Computed values

## melt-quenched amorphous InGaZnO$_4$ (quench rate 270 K/ps), O atom (neighbours Zn at 1.89 Å (which has 4 O), Zn at 1.94 Å (4 O), Zn at 2.08 Å (5 O), In at 2.11 Å (6 O)), quenched structure 7, no defects, broadening of 1 eV, energy axis shifted so the ZnO peak matches experiment
LAK with a full core hole on r2SCAN geometries results
remark: not checked against measurements; a learned potential made the glass
O K-edge σ$_{abs}$ at peak 1 of 4: 0.83 Mb
O K-edge XAS intensity at the top of peak 2 of 4 (as a cross section): 0.76 Mb
O K-edge NEXAFS cross section at the 3rd of 4 maxima: 0.95 Mb
peak absorption cross section σ$_{peak}$ at the oxygen K edge (4th peak out of 4): 0.46 Mb

## amorphous In-Ga-O with In:Ga = 1:5, O atom (neighbours Ga at 1.95 Å (which has 4 O), Ga at 1.98 Å (5 O), Ga at 2.01 Å (5 O), Ga at 2.27 Å (5 O); 3.87 Å from the defect) at an O vacancy (charge +2; the missing O was bonded to 1 In and 2 Ga; nearest metals Ga at 2.4 Å, Ga at 2.6 Å, In at 2.6 Å, In at 3.0 Å and Ga at 3.1 Å), 1 eV smearing, energy calibration from the experimental ZnO peak position
r2SCAN with a full core hole results
remark: not checked against measurements; a learned potential made the glass; includes a lasting rearrangement of the glass
O K-edge σ$_{abs}$ at peak 1 of 3: 1.43 Mb
O K-edge XAS intensity at the top of peak 2 of 3 (as a cross section): 0.66 Mb
O K-edge NEXAFS cross section at the 3rd of 3 maxima: 0.43 Mb

## amorphous oxide with a metal composition of In:Ga:Zn = 2:1:2, O atom (neighbours Ga at 1.84 Å (which has 4 O), Zn at 2.01 Å (4 O), Zn at 2.07 Å (4 O), In at 2.21 Å (6 O)), quenched structure 6, no defects, broadening of 1 eV, energy axis shifted so the ZnO peak matches experiment
r2SCAN with a full core hole results
remark: not checked against measurements; a learned potential made the glass
O K-edge σ$_{abs}$ at peak 1 of 2: 1.35 Mb
O K-edge XAS intensity at the top of peak 2 of 2 (as a cross section): 1.00 Mb

## amorphous In-Ga-O with In:Ga = 1:1, O atom (neighbours Ga at 1.84 Å (which has 4 O), In at 2.07 Å (5 O), In at 2.24 Å (6 O)), quenched structure 6, no defects, broadening of 1 eV, energy axis shifted so the ZnO peak matches experiment
r2SCAN with half a core hole results
remark: not checked against measurements; a learned potential made the glass
O K-edge σ$_{abs}$ at peak 1 of 3: 0.91 Mb
O K-edge XAS intensity at the top of peak 2 of 3 (as a cross section): 1.12 Mb
O K-edge NEXAFS cross section at the 3rd of 3 maxima: 1.19 Mb

## amorphous oxide with a metal composition of In:Ga:Zn = 10:1:1, O atom (neighbours In at 2.08 Å (which has 3 O), In at 2.12 Å (5 O), In at 2.26 Å (5 O), In at 2.52 Å (6 O); 2.87 Å from the defect) at an O vacancy (charge 0; the missing O was bonded to 4 In; nearest metals In at 1.4 Å, In at 2.1 Å, In at 2.2 Å, In at 2.5 Å and In at 3.8 Å), 1 eV smearing, energy calibration from the experimental ZnO peak position
r2SCAN with a full core hole results
remark: not checked against measurements; a learned potential made the glass; it may ionize in a larger cell
O K-edge σ$_{abs}$ at peak 1 of 4: 0.81 Mb
O K-edge XAS intensity at the top of peak 2 of 4 (as a cross section): 0.98 Mb
O K-edge NEXAFS cross section at the 3rd of 4 maxima: 0.69 Mb
peak absorption cross section σ$_{peak}$ at the oxygen K edge (4th peak out of 4): 0.34 Mb

## amorphous In-Ga-Zn oxide (In:Ga:Zn = 2:1:3), O atom (neighbours Zn at 1.97 Å (which has 4 O), In at 2.03 Å (5 O), In at 2.13 Å (6 O)), defect-free, quenched sample 6, 1 eV broadening, energy scale calibrated to ZnO's measured peak
LAK with a full core hole on r2SCAN geometries results
remark: not checked against measurements; a learned potential made the glass
O K-edge σ$_{abs}$ at peak 1 of 2: 1.11 Mb
O K-edge XAS intensity at the top of peak 2 of 2 (as a cross section): 0.61 Mb

## amorphous Ga-Zn-O with Ga:Zn = 1:1, O atom (neighbours Ga at 1.79 Å (which has 4 O), Ga at 1.81 Å (5 O), Zn at 2.03 Å (4 O)), quenched structure 3, no defects, broadening of 1 eV, energy axis shifted so the ZnO peak matches experiment
r2SCAN with half a core hole results
remark: not checked against measurements; a learned potential made the glass
O K-edge σ$_{abs}$ at peak 1 of 2: 1.18 Mb
O K-edge XAS intensity at the top of peak 2 of 2 (as a cross section): 0.78 Mb

## amorphous In-Zn-O with In:Zn = 1:2, O atom (of a hydroxyl; neighbours In at 2.10 Å (which has 6 O), Zn at 2.11 Å (4 O), Zn at 2.43 Å (5 O); H at 0.968 Å; 0.97 Å from the defect) at interstitial H (charge +1; as a hydroxyl; nearest metals Zn at 2.5 Å, In at 2.6 Å, Zn at 2.6 Å, Zn at 2.6 Å and In at 3.0 Å), 1 eV smearing, energy calibration from the experimental ZnO peak position
LAK with a full core hole on r2SCAN geometries results
remark: not checked against measurements; a learned potential made the glass; includes a lasting rearrangement of the glass
O K-edge σ$_{abs}$ at peak 1 of 3: 1.57 Mb
O K-edge XAS intensity at the top of peak 2 of 3 (as a cross section): 0.76 Mb
O K-edge NEXAFS cross section at the 3rd of 3 maxima: 0.58 Mb

## amorphous In-Ga-Zn oxide (In:Ga:Zn = 2:1:1), O atom (neighbours Ga at 1.82 Å (which has 4 O), In at 2.10 Å (5 O), In at 2.17 Å (6 O)), defect-free, quenched sample 5, 1 eV broadening, energy scale calibrated to ZnO's measured peak
r2SCAN with half a core hole results
remark: not checked against measurements; a learned potential made the glass
O K-edge σ$_{abs}$ at peak 1 of 2: 1.23 Mb
O K-edge XAS intensity at the top of peak 2 of 2 (as a cross section): 1.11 Mb

## amorphous oxide with a metal composition of In:Ga:Zn = 3:2:1, O atom (neighbours In at 2.16 Å (which has 6 O), In at 2.16 Å (5 O), In at 2.18 Å (5 O), In at 2.24 Å (6 O)), quenched structure 7, no defects, broadening of 1 eV, energy axis shifted so the ZnO peak matches experiment
r2SCAN with half a core hole results
remark: not checked against measurements; a learned potential made the glass
O K-edge σ$_{abs}$ at peak 1 of 3: 1.13 Mb
O K-edge XAS intensity at the top of peak 2 of 3 (as a cross section): 1.20 Mb
O K-edge NEXAFS cross section at the 3rd of 3 maxima: 1.26 Mb

## amorphous In-Ga-O with In:Ga = 1:2, O atom (neighbours Ga at 1.92 Å (which has 5 O), In at 2.13 Å (6 O), In at 2.14 Å (6 O), In at 2.38 Å (6 O)), quenched structure 3, no defects, broadening of 1 eV, energy axis shifted so the ZnO peak matches experiment
r2SCAN with a full core hole results
remark: not checked against measurements; a learned potential made the glass
O K-edge σ$_{abs}$ at peak 1 of 4: 1.05 Mb
O K-edge XAS intensity at the top of peak 2 of 4 (as a cross section): 0.69 Mb
O K-edge NEXAFS cross section at the 3rd of 4 maxima: 0.88 Mb
peak absorption cross section σ$_{peak}$ at the oxygen K edge (4th peak out of 4): 0.38 Mb

## amorphous In2O3, O atom (neighbours In at 2.13 Å (which has 5 O), In at 2.13 Å (5 O), In at 2.26 Å (6 O), In at 2.27 Å (6 O)), defect-free, quenched sample 5, 1 eV broadening, energy scale calibrated to ZnO's measured peak
LAK with a full core hole on r2SCAN geometries results
remark: not checked against measurements; a learned potential made the glass
O K-edge σ$_{abs}$ at peak 1 of 3: 1.28 Mb
O K-edge XAS intensity at the top of peak 2 of 3 (as a cross section): 0.69 Mb
O K-edge NEXAFS cross section at the 3rd of 3 maxima: 0.67 Mb

## amorphous oxide with a metal composition of In:Ga:Zn = 1:3:2, O atom (neighbours Ga at 1.83 Å (which has 4 O), Ga at 1.85 Å (4 O), Zn at 1.96 Å (4 O)), quenched structure 7, no defects, broadening of 1 eV, energy axis shifted so the ZnO peak matches experiment
LAK with a full core hole on r2SCAN geometries results
remark: not checked against measurements; a learned potential made the glass
O K-edge σ$_{abs}$ at peak 1 of 2: 1.24 Mb
O K-edge XAS intensity at the top of peak 2 of 2 (as a cross section): 0.91 Mb

## amorphous In-Zn-O with In:Zn = 5:1, O atom (neighbours Zn at 2.03 Å (which has 5 O), In at 2.20 Å (5 O), In at 2.23 Å (5 O), In at 2.32 Å (6 O)), quenched structure 4, no defects, broadening of 1 eV, energy axis shifted so the ZnO peak matches experiment
LAK with a full core hole on r2SCAN geometries results
remark: not checked against measurements; a learned potential made the glass
O K-edge σ$_{abs}$ at peak 1 of 4: 0.91 Mb
O K-edge XAS intensity at the top of peak 2 of 4 (as a cross section): 0.68 Mb
O K-edge NEXAFS cross section at the 3rd of 4 maxima: 0.75 Mb
peak absorption cross section σ$_{peak}$ at the oxygen K edge (4th peak out of 4): 0.41 Mb

## amorphous Ga-Zn-O with Ga:Zn = 5:1, O atom (neighbours Ga at 1.89 Å (which has 5 O), Ga at 1.90 Å (5 O), Zn at 1.90 Å (5 O)), quenched structure 2, no defects, broadening of 1 eV, energy axis shifted so the ZnO peak matches experiment
LAK with a full core hole on r2SCAN geometries results
remark: not checked against measurements; a learned potential made the glass
O K-edge σ$_{abs}$ at peak 1 of 3: 1.13 Mb
O K-edge XAS intensity at the top of peak 2 of 3 (as a cross section): 0.57 Mb
O K-edge NEXAFS cross section at the 3rd of 3 maxima: 0.85 Mb

## amorphous In-Ga-Zn oxide (In:Ga:Zn = 1:2:1), O atom (neighbours Ga at 1.82 Å (which has 4 O), Ga at 1.85 Å (4 O), In at 2.30 Å (4 O); 3.62 Å from the defect) at an O vacancy (charge 0; the missing O was bonded to 1 In and 3 Ga; nearest metals Ga at 1.4 Å, In at 2.0 Å, Ga at 2.3 Å, Ga at 2.6 Å and Ga at 3.5 Å), 1 eV broadening, energy scale calibrated to ZnO's measured peak
LAK with a full core hole on r2SCAN geometries results
remark: not checked against measurements; a learned potential made the glass
O K-edge σ$_{abs}$ at peak 1 of 3: 0.83 Mb
O K-edge XAS intensity at the top of peak 2 of 3 (as a cross section): 0.93 Mb
O K-edge NEXAFS cross section at the 3rd of 3 maxima: 0.70 Mb

## amorphous Ga-Zn oxide (Ga:Zn = 1:5), O atom (neighbours Ga at 1.81 Å (which has 4 O), Zn at 1.96 Å (4 O), Zn at 2.08 Å (5 O)), defect-free, quenched sample 6, rearranged to a lower form, 1 eV broadening, energy scale calibrated to ZnO's measured peak
r2SCAN with half a core hole results
remark: not checked against measurements; a learned potential made the glass
O K-edge σ$_{abs}$ at peak 1 of 2: 1.20 Mb
O K-edge XAS intensity at the top of peak 2 of 2 (as a cross section): 0.63 Mb

## amorphous In-Ga-O with In:Ga = 2:1, O atom (neighbours Ga at 1.89 Å (which has 5 O), In at 2.11 Å (5 O), In at 2.27 Å (6 O), In at 2.40 Å (6 O)), quenched structure 8, no defects, broadening of 1 eV, energy axis shifted so the ZnO peak matches experiment
r2SCAN with half a core hole results
remark: not checked against measurements; a learned potential made the glass
O K-edge σ$_{abs}$ at peak 1 of 2: 1.01 Mb
O K-edge XAS intensity at the top of peak 2 of 2 (as a cross section): 0.98 Mb

## amorphous oxide with a metal composition of In:Ga:Zn = 1:1:4, O atom (of a hydroxyl; neighbours Zn at 1.99 Å (which has 4 O), Ga at 2.01 Å (4 O), Zn at 2.25 Å (4 O); H at 0.992 Å; 0.99 Å from the defect) at interstitial H (charge +1; as a hydroxyl; nearest metals Zn at 2.4 Å, Ga at 2.4 Å, Zn at 2.6 Å, In at 2.7 Å and Ga at 3.3 Å), 1 eV smearing, energy calibration from the experimental ZnO peak position
r2SCAN with a full core hole results
remark: not checked against measurements; a learned potential made the glass; includes a lasting rearrangement of the glass
O K-edge XAS cross section at the maximum of the sole peak: 1.79 Mb

## amorphous Ga-Zn-O with Ga:Zn = 2:1, O atom (neighbours Zn at 1.95 Å (which has 4 O), Ga at 2.02 Å (4 O), Zn at 2.05 Å (4 O), Zn at 2.12 Å (4 O); 3.97 Å from the defect) at an O vacancy (charge +2; the missing O was bonded to 3 Ga; nearest metals Ga at 2.5 Å, Ga at 3.3 Å, Zn at 3.3 Å, Zn at 3.4 Å and Ga at 3.5 Å), 1 eV smearing, energy calibration from the experimental ZnO peak position
r2SCAN with half a core hole results
remark: not checked against measurements; a learned potential made the glass; includes a lasting rearrangement of the glass
O K-edge σ$_{abs}$ at peak 1 of 2: 1.69 Mb
O K-edge XAS intensity at the top of peak 2 of 2 (as a cross section): 0.69 Mb

## amorphous In-Zn-O with In:Zn = 1:1, mean spectrum of 8 random O atoms, quenched structure 5, no defects, broadening of 1 eV, energy axis shifted so the ZnO peak matches experiment
LAK with a full core hole on r2SCAN geometries results
remark: not checked against measurements; a learned potential made the glass
O K-edge σ$_{abs}$ at peak 1 of 2: 0.95 Mb
O K-edge XAS intensity at the top of peak 2 of 2 (as a cross section): 0.70 Mb

## amorphous In-Ga-Zn oxide (In:Ga:Zn = 1:1:2), O atom (of a hydroxyl; neighbours Zn at 2.10 Å (which has 4 O), In at 2.18 Å (6 O), In at 2.35 Å (5 O); H at 0.996 Å; 1.0 Å from the defect) at interstitial H (charge +1; as a hydroxyl; nearest metals Zn at 2.2 Å, Zn at 2.5 Å, In at 2.6 Å, In at 2.8 Å and In at 2.8 Å), 1 eV broadening, energy scale calibrated to ZnO's measured peak
r2SCAN with a full core hole results
remark: not checked against measurements; a learned potential made the glass
O K-edge σ$_{abs}$ at peak 1 of 3: 1.05 Mb
O K-edge XAS intensity at the top of peak 2 of 3 (as a cross section): 1.24 Mb
O K-edge NEXAFS cross section at the 3rd of 3 maxima: 0.30 Mb

## amorphous Ga-Zn-O with Ga:Zn = 1:2, O atom (neighbours Zn at 1.94 Å (which has 4 O), Zn at 1.95 Å (4 O), Zn at 1.96 Å (4 O), Zn at 2.10 Å (5 O)), quenched structure 3, no defects, broadening of 1 eV, energy axis shifted so the ZnO peak matches experiment
r2SCAN with a full core hole results
remark: not checked against measurements; a learned potential made the glass
O K-edge σ$_{abs}$ at peak 1 of 2: 1.15 Mb
O K-edge XAS intensity at the top of peak 2 of 2 (as a cross section): 0.44 Mb

## amorphous In-Zn-O with In:Zn = 1:5, O atom (neighbours Zn at 1.88 Å (which has 4 O), Zn at 1.93 Å (4 O), In at 2.07 Å (5 O); 3.32 Å from the defect) at an O vacancy (charge 0; the missing O was bonded to 3 In; nearest metals In at 1.8 Å, In at 1.9 Å, In at 2.3 Å, Zn at 3.1 Å and Zn at 3.2 Å), 1 eV smearing, energy calibration from the experimental ZnO peak position
r2SCAN with half a core hole results
remark: not checked against measurements; a learned potential made the glass
O K-edge σ$_{abs}$ at peak 1 of 5: 0.57 Mb
O K-edge XAS intensity at the top of peak 2 of 5 (as a cross section): 0.86 Mb
O K-edge NEXAFS cross section at the 3rd of 5 maxima: 0.86 Mb
peak absorption cross section σ$_{peak}$ at the oxygen K edge (4th peak out of 5): 0.68 Mb
peak absorption cross section σ$_{peak}$ at the oxygen K edge (5th peak out of 5): 0.53 Mb